We ran RPBE//r²SCAN+rVV10 on the etch step *WOF2 + *F → WOF3(g) (the W is an adatom, and takes F from the terrace) on W(110) with 8.0 F/nm² on the terrace (simulation cell with a 1.13 nm² cross-section parallel to the surface) (remark: not checked against measurements) and found that its reaction energy (to the adsorbed products, before desorption) is -0.19 eV.

We ran HSE06-D3(BJ)//r²SCAN+rVV10 on the reaction SiMe3(NMe2) → SiMe3* + NMe2* (SiMe3(NMe2) = (dimethylamino)trimethylsilane) on bare amorphous Al2O3 (1.11 nm² cell) (remark: not checked against measurements; one patch of a glass that a learned potential made) and found that its reaction energy (from the separated reactants to the adsorbed products) is -2.30 eV.

We ran HSE06-D3(BJ)//r²SCAN+rVV10 on the reaction InCH3(g) + H* → InH(CH3)* (insertion in a surface bond) at a surface Ga atom on H-covered GaN(0001) (H on three top atoms in four, 1.05 nm² cell) (remark: not checked against measurements; other bonds change too) and found that its reaction energy (from the separated reactants to the product) is -2.29 eV.

When the reaction [C6H6N]* + MoCl5 → Cl* + [C6H6N]MoCl4 at a full inhibitor layer of aniline (bound by aniline + OH* → C6H6N* + H2O; 4.2 per nm²) on amorphous HfO$_2$ surface with an OH density of 6.7 nm⁻² (cell footprint 1.19 nm²) is calculated with r²SCAN+rVV10 (remark: not checked against measurements; one patch of a glass that a learned potential made), the reaction energy (from the separated reactants to the adsorbed products) is -1.84 eV.

When the etch step (*Si)2SiH2 → the surface without it + SiH2(g) (SiH2 leaving; once the site has reacted with 1 H2) on Si(100)-2×1 with the dangling bond of every dimer atom saturated by one H (computational cell spanning 1.18 nm² in the surface plane) is calculated with HSE06-D3(BJ)//r²SCAN+rVV10 (remark: r2SCAN+rVV10 missed its lab check on desorption), the reaction energy (to the separated products) is 4.98 eV.

When the reaction cyclo[C(CHCH3)CHCHCHCH]* → cyclo[C(CCH3)CHCHCHCH]* + H* on Al/Ni-terminated NiAl(110) is calculated with optB88-vdW//rev-vdW-DF2 (remark: not checked against measurements), the reaction energy (each species adsorbed separately) is 0.58 eV.

When the etch step (*N)3SiF + H2O(g) → (*N)2SiF(OH) + *NH (H2O breaking the Si-N back bond) on amorphous Si3N4 with 4.3 F and 4.3 NH per nm² (at the Si that starts bonded to F at 1.58, N at 1.73, N at 1.77 and N at 1.80 Å, whose 1.80 Å bond breaks, 1.16 nm² cell) is calculated with rev-vdW-DF2//r²SCAN+rVV10 (remark: not checked against measurements; its edge-sharing tetrahedra may be unusually reactive; one patch of a glass that a learned potential made; one site of one small amorphous model; the surface is metastable, as it has a lower form), the reaction energy (from the separated reactants to the product) is -1.48 eV.

We ran rev-vdW-DF2 on the reaction Ti(CH3CH(CH3)O)(CH3C(CH3)O)* → Ti(CH3CH(CH3)O)* + CH3C(CH3)O* on Al-terminated γ-TiAl(110) (remark: this method puts whole depositions too far uphill) and found that its reaction energy (each species adsorbed separately) is 0.66 eV.